Calculated properties

*SiH4 → *SiH3 + *H on Ru(0001) predosed with silicon to 11.8 atoms nm⁻², surface cell area 1.02 nm² by optB88-vdW//rev-vdW-DF2 (remark: the same calculation in rev-vdW-DF2 missed its lab check on clean surfaces' barriers; an adsorbed state may be short-lived; the layer has a lower arrangement that the search missed) → activation barrier from the adsorbed reactant 0.31 eV
a-InGaZnO (In:Ga:Zn = 1:2:1), O atom (bonded to 3 In and 1 Zn; 2.97 Å from the defect) at interstitial H (charge +1; as a hydroxyl; nearest metals Zn at 2.4 Å, Ga at 2.4 Å, In at 2.4 Å, Ga at 2.8 Å and In at 2.8 Å) by HSE06 on r2SCAN geometries (remark: such values missed their lab check; a learned potential made the glass) → quadrupole coupling C_Q of ¹⁷O -2.69 MHz
pristine TiN(100), reaction Ru(EtCp)(dmpd) → Ru(dmpd)* + EtCp* (Ru(EtCp)(dmpd) = (2,4-dimethylpentadienyl)(ethylcyclopentadienyl)ruthenium) at a full inhibitor layer of trimethoxy(propyl)silane (bound by Si(nPr)(OMe)3 → SiC5H13O2* + CH3O*; 1.7 per nm²), 1.78 nm² slab cell, gas phase at 10 Pa by transition-state theory on optB88-vdW//r2SCAN+rVV10 (remark: not checked against measurements; from a constrained structure, not a true saddle; its electronic state is in doubt; with estimated vibrations) → Arrhenius activation energy of the reaction from the adsorbed state (250 °C) 3.17 eV, log10 of the rate constant of the reaction from the adsorbed state in s⁻¹ (250 °C) -16.6, log10 of the forward rate per site in s⁻¹, ignoring the reverse reaction (250 °C) -24.7
0°-aligned WSe2 homobilayer with a lateral offset midway between those of AbA BcB and AbA CaC stacking, vertical pressure Pz = 8 GPa, site labels in bottom-up order, uppercase anions by DFT-LDA (remark: not checked against measurements) → energy (enthalpy) relative to AbA BcB stacking 72.22 meV per unit cell, interlayer spacing between the facing atomic planes 2.711 Å
β-Si3N4(0001) with 6.0 OH and 6.0 NH per nm², bis(cyclopentadienyl)dimethylhafnium adsorbed, 1.50 nm² cell by optB88-vdW//r2SCAN+rVV10 (remark: not checked against measurements; the slab has a lower form) → molecular adsorption energy (negative if bound) -0.80 eV
atomic N adsorbed on Si-terminated C49-TiSi2(021) (axes a < c < b) by rev-vdW-DF2 → net Bader charge on the adsorbate -2.10 e, work function change on adsorption (one adsorbate per 1.36 nm²) -0.09 eV, highest harmonic wavenumber of the adsorbate 821 cm-1
HfZrO4 (P21), Al on Hf's site, an ordered alloy by HSE06 hybrid DFT → distance from the Al atom to its nearest neighbour, O (charge +1) 1.82 Å, displacement of the Al atom from the lattice site (charge +1) 0.45 Å, distance from the Al atom to its nearest neighbour, O (charge -1) 1.90 Å, displacement of the Al atom from the lattice site (charge -1) 0.27 Å
surface-fluorinated α-Al2O3(0001), 15.3 F nm⁻², ligand transfer F* + SiCl4 → Cl* + SiFCl3, which hands Cl to a top Al atom (originally bonded to 3 O and 3 F), 1.37 nm² surface cell by r2SCAN+rVV10 (remark: this method missed its lab check on barriers; a higher saddle may lie on the way; a surface atom is also pulled from its site) → activation barrier (from the adsorbed state) 3.19 eV, transition-state energy (relative to the separated reactants) 2.87 eV, reverse barrier (from the adsorbed products) 1.01 eV, overall barrier (largest rise from any state to a later one, desorption included) 3.19 eV
breakup of a C6 chain into 2 CCC units (all species adsorbed) on the (110) face of molybdenum, chain-C6: a chain of bare carbon atoms by rev-vdW-DF2 (remark: this method missed its lab check) → activation barrier from the adsorbed reactant 1.34 eV
amorphous InGaZnO4 cooled from the melt at 3 K/ps, In atom (bonded to 6 O at 2.13 to 2.22 Å), undefected host, quenched structure no. 2 by r2SCAN with semicore states (remark: such values missed their lab check, which had only other elements; a learned potential made the glass) → quadrupole coupling C_Q of ¹¹⁵In -129 MHz
fragmentation of adsorbed Al(C2H5)3I into Al(C2H5)2I and C2H5 adspecies on Al-terminated Al3Ti(110) by optB88-vdW//rev-vdW-DF2 (remark: the same calculation in rev-vdW-DF2 missed its lab check; the saddle is mainly another motion than the bond's breaking) → activation barrier from the adsorbed reactant 0.33 eV
HfO2(-111) (monoclinic, fluorinated surface, 18.3 F/nm²), ligand transfer F* + Al(CH3)3 → CH3* + AlF(CH3)2, which hands CH3 to a top Hf atom (originally bonded to 5 F and 3 O), 1.31 nm² surface cell by transition-state theory on r2SCAN+rVV10 (remark: this method missed its lab check on barriers; a higher saddle may lie on the way; the products lie above the transition state; the starting site has a lower form; the surface is metastable, as it has a lower form) → log10 of the rate of crossing the barrier in s⁻¹ (from the gas at 1 Torr, per free site, 150 °C) 3.3, log10 of the rate of crossing the barrier in s⁻¹ (from the gas at 1 Torr, per free site, 250 °C) 2.5, log10 of the rate of crossing the barrier in s⁻¹ (from the gas at 1 Torr, per free site, 350 °C) 2.0, log10 of the rate constant of crossing the barrier in s⁻¹ (from the adsorbed state, 150 °C) 7.0, log10 of the rate constant of crossing the barrier in s⁻¹ (from the adsorbed state, 250 °C) 7.9, log10 of the rate constant of crossing the barrier in s⁻¹ (from the adsorbed state, 350 °C) 8.4
wurtzite GaN (P63mc), F on N's site next to interstitial H, charge +1, C1 symmetry, local vibrational mode: the 3rd highest of 4 by RPBE at r2SCAN's lattice → harmonic wavenumber (72-site cell, one k-point) 796 cm-1
SiH3N(CH3)2 adsorbed on Co/Si-terminated CoSi(100) by rev-vdW-DF2 (remark: some starts fell apart, so it may be short-lived) → zero-point energy change on adsorption 0.03 eV, net Bader charge on the adsorbate -0.16 e, work function change on adsorption (one adsorbate per 1.17 nm²) -0.69 eV, highest harmonic wavenumber of the adsorbate 3016 cm-1
alpha-quartz SiO2 (P3221), B on Si's site next to P on Si's site, charge +1, spin 1/2, about C1 symmetry, nucleus: O with 1 B at 1.47 Å and 1 Si at 1.67 Å, with the most spin by HSE06 hybrid DFT → net p spin on the atom (in its PAW sphere) 0.406 electrons
H2* on Al-terminated RuAl(100) by detailed balance with unit sticking on optB88-vdW//rev-vdW-DF2 (remark: the same calculation in rev-vdW-DF2 missed its lab check on binding energies) → log10 of the desorption rate constant in s⁻¹ (200 °C) 11.6, log10 of the desorption rate constant in s⁻¹ (300 °C) 11.6, log10 of the desorption rate constant in s⁻¹ (400 °C) 11.5
SiClI2(ads) → SiClI(ads) + I(ads) on NiSi(111) with mixed Ni/Si termination by RPBE//rev-vdW-DF2 → activation barrier from the adsorbed reactant 0.11 eV
Cl atom transfer from adsorbed SiClCH3 to the Si-terminated CoSi2(111) surface, leaving SiCH3* by rev-vdW-DF2 (remark: not checked against measurements) → reaction energy (each species adsorbed separately) 0.03 eV
a-InGaZnO (In:Ga:Zn = 3:1:1), Ga atom (bonded to 4 O; 3.17 Å from the defect) at an O vacancy holding one H (charge +1; as H on metal; the missing O was bonded to 3 In; nearest metals In at 2.1 Å, In at 2.1 Å, In at 2.1 Å, Ga at 3.5 Å and In at 3.8 Å) by r2SCAN meta-GGA (remark: not checked against measurements; a learned potential made the glass; without the cell's charged background, about 0.2 eV higher per unit of positive charge; with the core hole its sign may differ) → initial-state Ga 1s binding-energy shift (relative to its element's mean in the defect-free film) 0.14 eV, initial-state Ga 1s binding-energy shift (relative to the same atom without the defect) 0.03 eV
wurtzite indium nitride (P63mc), carbon replacing indium (C_In) by DD-RSH-CAM + a hydrogenic model with r2SCAN's band mass (remark: an unsure finite-size correction; this method missed its lab check) → transition level above valence band (+1/0) 0.68 eV, transition level below conduction band (+1/0) 0.00 eV
gas-phase electron-impact dissociative ionization e + RuBr2(CO)4 → RuBr2(CO)3⁺ + CO + 2e by B2GP-PLYP-D3(BJ)//ωB97X-D3(BJ) (remark: not checked against measurements) → thermochemical threshold energy at 0 K 10.23 eV
a-InGaZnO (In:Ga:Zn = 2:3:1), In atom (with a share of the trapped electrons; neighbours O at 2.13, 2.20, 2.21 and 2.32 Å; nearest metal Ga at 2.70 Å; 2.87 Å from the defect) at interstitial H (charge -1; as a hydroxyl; nearest metals Zn at 2.5 Å, Ga at 2.6 Å, In at 2.8 Å, In at 2.9 Å and In at 3.0 Å) by LAK on r2SCAN geometries (remark: such values missed their lab check, which had only other elements; a learned potential made the glass; metals trap two of the electrons, and in HSE06 such forms are almost never as stable as charge +1; includes a lasting rearrangement of the glass) → quadrupole coupling C_Q of ¹¹⁵In -235 MHz, field-gradient asymmetry η 0.05
one oxygen atom introduced into the amorphous Ru72B28 structure, in one cell, at the most stable site, with nearby atoms B 1.44, Ru 2.04, Ru 2.10, Ru 2.16, Ru 2.44 Å away, without zero-point energy by PBEsol on rescaled r2SCAN geometries (remark: not checked against measurements; a learned potential made the glass) → solution energy at the most stable site (per atom, from triplet O2 gas) -0.50 eV
pair of neutral Ag and Bi atoms in vacuum, lowest-energy state found, with respect to the isolated atoms by scalar-relativistic LDA (remark: not checked against measurements) → interaction energy (0.4 Å apart) 8561.4 eV, interaction energy (0.45 Å apart) 5991.6 eV, interaction energy (0.5 Å apart) 4339.0 eV, interaction energy (0.6 Å apart) 2441.7 eV, interaction energy (0.7 Å apart) 1415.1 eV, interaction energy (0.8 Å apart) 841.1 eV
[AlMe2Cl]2 adsorbed on bare Cu(111), coverage 0.67 per nm², intact by rev-vdW-DF2 (remark: the same calculation in r2SCAN+rVV10 missed its lab check; at best metastable, as a reacted form is lower in r2SCAN+rVV10) → adsorption energy (negative if bound) -0.55 eV
indium zinc oxide (amorphous, 1 In per 2 Zn), Zn atom (bonded to 4 O; 3.93 Å from the defect) at an O vacancy holding two H (charge 0; as two H on metals; the missing O was bonded to 4 In; nearest metals In at 2.3 Å, In at 2.6 Å, In at 2.6 Å, In at 2.8 Å and Zn at 3.0 Å) by r2SCAN meta-GGA (remark: such values missed their lab check; a learned potential made the glass) → quadrupole coupling C_Q of ⁶⁷Zn 22.5 MHz, field-gradient asymmetry η 0.89
monoclinic zirconium dioxide, native zirconium interstitial (Zr_i), charge +3, spin 1/2, about C1 symmetry, nucleus: Zr with 7 O at 2.03 to 2.38 Å and 1 Zr at 2.57 Å, part of the defect and with the most spin by DD-PBE0 on HSE06 geometries (remark: hardly checked against measurements for such a metal; much of the isotropic part may be the PAW potential's error; the isotropic part is numerically unsure by about 3 MHz; the orbital term is left out, and may be large; the isotropic part lacks core polarization) → isotropic ⁹¹Zr hyperfine coupling a 44.3 MHz
gaseous AlCl(NH2)2, name: diamidochloroaluminium by ωB97X-D3(BJ) → zero-point energy 1.447 eV, lowest harmonic wavenumber 170 cm-1, highest harmonic wavenumber 3710 cm-1
gas-phase DEA reaction Sn(SiCl3)Cl3 + e⁻ → Sn(SiCl3)Cl2 + Cl⁻ by ωB97M-V//ωB97X-D3(BJ) (remark: not checked against measurements) → thermochemical threshold energy at 0 K 0.05 eV
cubic aluminum arsenide, sodium replacing aluminum (Na_Al) by DD-RSH-CAM → zero phonon line (electron capture at charge -1) 1.14 eV, relaxation energy (electron capture at charge -1) 0.27 eV, mean phonon energy (electron capture at charge -1) 33 meV, lower bound on the Huang Rhys factor (electron capture at charge -1) 8.1, classical barrier to nonradiative capture (electron capture at charge -1) 0.71 eV, emission peak if radiative (electron capture at charge -1) 0.88 eV
aqueous cleavage of the Si-H bond of Si(OSiH3)3-H (a cluster model of silicon's native oxide) by HO2⁻ (keeping its O-O bond), with 3 extra explicit water molecules and 1 M etchant, via an associative route by r2SCAN-D4/SMD//B3LYP-D4 (remark: this method missed its lab check; the change with temperature is unreliable) → log10 of the Eyring rate per bond in s⁻¹ (80 °C, 1 mol/L of etchant) 6.0
gaseous MoOCl, name: chlorooxomolybdenum by binary-encounter-Bethe (BEB) theory on Hartree-Fock orbitals with an ωB97M-V threshold (remark: not checked against measurements; Hartree-Fock's electronic state may differ from DFT's) → peak total electron-impact ionization cross section 8.70 Å², electron energy at the peak of the ionization cross section 78 eV